{"compound": "Al₃GaAs₄", "space_group": "P4̄3m", "system": "(100) slab, top layer Al (out of GaAl), then 2 As, from the bulk band edges", "method": "r²SCAN", "CBM depth below vacuum [eV]": 3.92}
{"compound": "Ru₃Nb₂Ge₂", "space_group": "R3m", "system": "(101̄1) slab, top layer half a plane of Ge, then Ru, Nb, Ru, Ge and Ru, from the bulk band edges", "method": "r²SCAN", "CBM depth below vacuum [eV]": 4.14}
{"compound": "γ-MnP₄", "system": "(010) slab, top layer 2 P, then P, from the bulk band edges", "method": "HSE06", "CBM depth below vacuum [eV]": 3.96}
{"compound": "Ba₄P₂O", "space_group": "Cmce", "system": "(110) slab, top layer half a plane of O, then P, from the bulk band edges", "method": "r2SCAN+rVV10", "CBM depth below vacuum [eV]": 1.87}
{"compound": "Nb2RuPdSn2", "space_group": "I-42d", "system": "(001) surface, ending in half a plane of RuPd over Nb2Sn2, from the bulk band edges", "method": "HSE06", "CBM depth below vacuum [eV]": 3.69}
{"compound": "Zn₂SrF₆", "space_group": "C2/m", "system": "(010) slab, top layer Zn2SrF6, then Zn2SrF6, from the bulk band edges", "method": "HSE06", "CBM depth below vacuum [eV]": 1.94}
{"compound": "InScZnS₄", "space_group": "Imma", "system": "(001) slab, top layer half a plane of Zn, then In₂S₄, from the bulk band edges", "method": "HSE06", "CBM depth below vacuum [eV]": 4.58}
{"compound": "Ge₃Si", "space_group": "P4̄m2", "system": "(101) slab, top layer half a plane of Ge, then GeSi, from the bulk band edges", "method": "HSE06", "CBM depth below vacuum [eV]": 4.05}
{"compound": "Ca₂SiF₈", "space_group": "C2/m", "system": "(110) slab, top layer F, then F and Si, from the bulk band edges", "method": "r²SCAN", "CBM depth below vacuum [eV]": 2.17}
{"compound": "Mn₂Na₁₄O₉", "space_group": "P3̄", "system": "(21̄1̄1) slab, top layer Na, then Na and Na₃Mn, from the bulk band edges", "method": "HSE06", "CBM depth below vacuum [eV]": 0.74}
{"compound": "AgYBaSe₂S", "space_group": "Cmcm", "system": "(001) slab, top layer half a plane of BaAgS, then Se, from the bulk band edges", "method": "HSE06", "CBM depth below vacuum [eV]": 2.62}
{"compound": "In₂Ag₂TeSe₃", "space_group": "C2", "system": "(110) slab, top layer Te, then In, from the bulk band edges", "method": "HSE06", "CBM depth below vacuum [eV]": 4.78}
{"compound": "9R-NiCsF₃", "system": "(101̄1) slab, top layer CsF, then Cs, from the bulk band edges", "method": "HSE06", "CBM depth below vacuum [eV]": 0.25}
{"compound": "chalcopyrite SnMgAs₂", "system": "(101) slab, top layer half a plane of As, then Mg, As and Sn, from the bulk band edges", "method": "HSE06", "CBM depth below vacuum [eV]": 3.62}
{"compound": "CuGd₃SiS₇", "space_group": "P6₃", "system": "(112̄0) slab, top layer Gd, then GdS, from the bulk band edges", "method": "HSE06", "CBM depth below vacuum [eV]": 2.32}
{"compound": "tetragonal WSrO₄", "system": "(101) slab, top layer Sr, then O, from the bulk band edges", "method": "r²SCAN", "CBM depth below vacuum [eV]": 1.09}
{"compound": "LaY15O24", "space_group": "C2", "system": "(001) surface, ending in YO3 over 2 Y, from the bulk band edges", "method": "HSE06", "CBM depth below vacuum [eV]": 0.38}
{"compound": "Ca2ScSbO6", "space_group": "P21/c", "system": "(10-1) surface, ending in O over O and O, from the bulk band edges", "method": "r²SCAN", "CBM depth below vacuum [eV]": 2.09}
{"compound": "Zn₃MgTe₄", "space_group": "I4̄2m", "system": "(110) slab, top layer Zn₂Te, then Te, from the bulk band edges", "method": "r2SCAN+rVV10", "CBM depth below vacuum [eV]": 3.65}
{"compound": "Zn₈Se₇S", "space_group": "F4̄3m", "system": "(110) slab, top layer Zn₄Se₄, then Zn₄Se₃S, from the bulk band edges", "method": "HSE06", "CBM depth below vacuum [eV]": 3.87}
{"compound": "LiH₂AsO₄", "space_group": "Pna2₁", "system": "(010) slab, top layer Li, then 2 O, from the bulk band edges", "method": "r²SCAN", "CBM depth below vacuum [eV]": 2.97}
{"compound": "In₂Cu₂SeS₃", "space_group": "C2", "system": "(110) slab, top layer Cu, then S, from the bulk band edges", "method": "HSE06", "CBM depth below vacuum [eV]": 4.63}
{"compound": "antiferroelectric KCN", "system": "(010) slab, top layer KCN, then KCN, from the bulk band edges", "method": "r²SCAN", "CBM depth below vacuum [eV]": 0.86}
{"compound": "spinel CdY₂S₄", "system": "(111) slab, top layer half a plane of Y, then Cd, from the bulk band edges", "method": "HSE06", "CBM depth below vacuum [eV]": 3.21}
{"compound": "MgSnB₂O₆", "space_group": "R3̄", "system": "(011̄2) slab, top layer half a plane of O, then half a plane of B₂O₂, half a plane of O and MgSn, from the bulk band edges", "method": "HSE06", "CBM depth below vacuum [eV]": 3.63}
{"compound": "SbPO₄", "space_group": "P2₁/m", "system": "(010) slab, top layer O, then SbPO₂, from the bulk band edges", "method": "r2SCAN+rVV10", "CBM depth below vacuum [eV]": 3.70}
{"compound": "NiCaP₂O₇", "space_group": "P1̄", "system": "(001) slab, top layer 2 O, then O, from the bulk band edges", "method": "HSE06", "CBM depth below vacuum [eV]": 2.88}
{"compound": "RbH₂I₃O₉", "space_group": "P1", "system": "(001) slab, top layer HO (out of HO₂), then O, from the bulk band edges", "method": "HSE06", "CBM depth below vacuum [eV]": 3.19}
{"compound": "PbBaSi₂O₆", "space_group": "Cmcm", "system": "(110) slab, top layer Pb, then 2 O, from the bulk band edges", "method": "HSE06", "CBM depth below vacuum [eV]": 1.34}
{"compound": "SnSr₂O₄", "space_group": "P4₂/ncm", "system": "(110) slab, top layer SnSr2O4, then O, from the bulk band edges", "method": "r²SCAN", "CBM depth below vacuum [eV]": 1.35}
{"compound": "chalcopyrite AlCuTe₂", "system": "(110) slab, top layer AlCuTe2, then AlCuTe2, from the bulk band edges", "method": "r2SCAN+rVV10", "CBM depth below vacuum [eV]": 3.29}
{"compound": "Cu₂SiTe₃", "space_group": "Cc", "system": "(010) slab, top layer half a plane of Cu₂Te₂, then CuSiTe₂, from the bulk band edges", "method": "r2SCAN+rVV10", "CBM depth below vacuum [eV]": 4.15}